[rev-vdW-DF2] reaction SiCl2CH2CHCH2(a) → SiClCH2CHCH2(a) + Cl(a) on IrSi(011), Si termination, b < a < c axis convention (remark: not checked against measurements): reaction energy (each species adsorbed separately) = -0.55 eV
[r²SCAN ΔSCF on r²SCAN+rVV10 geometries] bare AlN(10-10), surface Al atom (bonded to 3 N, and to N of the adsorbate; level with the adsorbate-free surface's top heavy atom; one of 2 alike) beside intact adsorbed SiMe2(NMe2)2, coverage 1.08 per nm² (remark: its lab check passed, but had no case like this; its calibration, in a metal, may not carry over; at best metastable, as a reacted form is lower): core-level Al 2p3/2 binding energy (from the vacuum level of the adsorbate-free surface, calibrated to one measured line) = 77.99 eV
[PBEsol ΔSCF on r²SCAN+rVV10 geometries] β-Si3N4(0001) slab terminated by 6.0 NH2 and 6.0 NH per square nanometer of surface, C atom (bonded to 3 H and C; one of 3 alike) of intact adsorbed GaEt3, surface coverage 0.67 nm⁻² (remark: its lab check passed, but had no case like this): core-level C 1s binding energy (from the vacuum level of the adsorbate-free surface, calibrated to one measured line) = 288.45 eV
[PBEsol] rutile TiO2 codoped with 1 Al_Ti and 1 Ta_Ti per 8 f.u., most stable configuration found, (101)-oriented film coherently strained on SnO2, P1 symmetry, axes of the ideal rutile cell, monodomain, 0 K, fixed strain (remark: the same calculation in r2SCAN+rVV10 missed its lab check; for one orientation of the dopants; the cell is polar, so this may be a frozen ferroelectric's response; r2SCAN+rVV10 missed a lab check of how strain shifts anatase's soft mode; undoped rutile TiO2 comes out much too soft): polarization induced by 1 MV/cm (normal to the film, in the softer sense) = 9.99 μC/cm², energy density stored at 1 MV/cm (normal to the film, in the softer sense) = 5.05 J/cm³
[r²SCAN] a Si vacancy near the interface of pseudomorphic Si0.75Ge0.25 on Si(001), 2.1 Å into the Si0.75Ge0.25 from interface 1, at a site bonded to 4 Si (remark: one site in one model; one charge is only metastable; a nearby site is lower; a lower state of another sort isn't counted; the same calculation in HSE06 missed its lab check): transition level above valence band of Si0.75Ge0.25 (+2/+1) = -0.28 eV, transition level above valence band of Si0.75Ge0.25 (+1/0) = -0.25 eV
[transition-state theory on HSE06-D3(BJ)//r²SCAN+rVV10] amorphous SiO2 with 4.1 OH per nm², reaction O-H* + AlMe3 → O-AlMe2* + CH4 (AlMe3 = trimethylaluminium) at a full inhibitor layer of acetic acid (bound by AcOH + OH* → C2H3O2* + H2O; 3.4 per nm²), 1.45 nm² cell, gas at 10 Pa (remark: not checked against measurements; one patch of a glass that a learned potential made; the slab has a lower form; with estimated vibrations): Arrhenius activation energy of the reaction from the adsorbed state (250 °C) = 1.12 eV, log10 of the rate constant of the reaction from the adsorbed state in s⁻¹ (250 °C) = 2.3, log10 of the reverse rate constant in s⁻¹ (250 °C) = -13.3, Arrhenius activation energy of desorption of the gaseous product (250 °C) = 0.08 eV, log10 of the rate constant of desorption of the gaseous product in s⁻¹ (250 °C) = 12.2, log10 of the reaction probability per collision (250 °C) = -5.5
[ωB97X-D3(BJ)] gaseous Sn(iPr)(NMe2)2⁻, singlet, anion of: bis(dimethylamido)(isopropyl)tin: Sn-C distance (center to ligand) = 2.246 Å, shortest Sn-N distance (center to ligand) = 2.116 Å, longest Sn-N distance (center to ligand) = 2.146 Å, smallest C-Sn-N angle = 94 degrees, largest C-Sn-N angle = 98 degrees, N-Sn-N angle = 90 degrees
[r²SCAN with a full core hole] amorphous 3:1:1 indium-gallium-zinc oxide, O atom (neighbours Ga at 1.88 Å (which has 4 O), Zn at 2.17 Å (4 O), In at 2.20 Å (6 O), In at 2.23 Å (5 O); 2.69 Å from the defect) at an O vacancy (charge +2; the missing O was bonded to 3 In and 1 Ga; nearest metals Ga at 2.1 Å, In at 2.5 Å, In at 2.5 Å, In at 2.7 Å and In at 3.3 Å), broadening width 1 eV, energies corrected to reproduce the experimental peak in ZnO (remark: not checked against measurements; a learned potential made the glass): peak cross-section of the O K-edge absorption (1st of 3 peaks) = 1.00 Mb, peak cross-section of the O K-edge absorption (2nd of 3 peaks) = 0.80 Mb, peak cross-section of the O K-edge absorption (3rd of 3 peaks) = 0.40 Mb
[r²SCAN+rVV10] CH4 adsorbed on hydroxylated m-HfO2(001), 7.6 bridging OH nm⁻², molecularly adsorbed at 0.95 per nm²: net Bader charge on the adsorbate = 0.00 e, vacuum level shift on adsorption = -0.08 eV
[rev-vdW-DF2] SiH3CH3 adsorbed on the Si-terminated (112) surface of tetragonal MoSi2 (remark: this method missed its lab check on binding energies): harmonic free energy of adsorption at 10 Pa (200 °C) = 0.72 eV, harmonic free energy of adsorption at 10 Pa (300 °C) = 0.93 eV, harmonic free energy of adsorption at 10 Pa (400 °C) = 1.13 eV
[r²SCAN+rVV10] unsupported (011) nanosheet comprising 8 cationic layers of orthorhombic Pca21-ZrO2, polarization along c, HCl adsorbed on both sides, 1 per side per 38 Å² surface cell (remark: not checked against measurements; includes the effect of the field from its faces' net charge; it may have no barrier to the lower form; rough, as the bare film leaves this phase; only metastable): energy change from the bare film (per HCl taken up, negative if favorable) = -1.537 eV
[r²SCAN] extra Al atom in porous organosilicate glass (SiCOH) with two methyl groups to three Si, total charge +1, sample mean over the set of cells (remark: not checked against measurements; the glass is a bond-switching model): barrier to migrate 10 Å from its lowest site = 3.64 eV